1. Zn2InAl2 (space group I4/mmm): DFT-PBEsol electronic DOS in a window of about ±0.2 eV centered on the Fermi energy 0.264 states/eV per atom
2. FrVTe2 (space group C2/c), (001) facet, film thickness 11.3 Å: r2SCAN+D3(BJ) (remark: doubtful: the cell's symmetry or starting geometry may have kept it from a lower structure) electronic DOS in a window of about ±0.2 eV centered on the Fermi energy 0.336 states/eV per atom, spin polarization ratio near the Fermi energy 100 %
3. VGeSb, thin (100)-oriented layer, approximately 7 Å thick, indexed in the ordered unit cell, with Ta on the outermost V sites: DFT-PBEsol electronic DOS in a window of about ±0.2 eV centered on the Fermi energy 0.813 states/eV per atom
4. GaAl5 (space group P-6m2), (11-20) facet, film thickness 7.1 Å: DFT-HSE06 (remark: doubtful) electronic DOS in a window of about ±0.2 eV centered on the Fermi energy 0.453 states/eV per atom
5. Ni4Al (space group Imma), (001) facet, film thickness 5.9 Å: DFT-PBEsol electronic DOS in a window of about ±0.2 eV centered on the Fermi energy 1.242 states/eV per atom, spin polarization ratio near the Fermi energy -45.90 %, largest single-site spin moment (m_max) 0.340 μB
6. Sr3Mg2Al4 (space group C2/m), (010) surface, 9.6 Å film: vdW-DF3-opt1 electronic DOS in a window of about ±0.2 eV centered on the Fermi energy 0.629 states/eV per atom
7. SrCo2GeP (space group I4mm), (100) facet, film thickness 7.5 Å: DFT-HSE06 electronic DOS in a window of about ±0.2 eV centered on the Fermi energy 0.357 states/eV per atom
8. Ag2CuSbSe4 (space group I-42m): r2SCAN+SOC electronic DOS in a window of about ±0.2 eV centered on the Fermi energy 0.162 states/eV per atom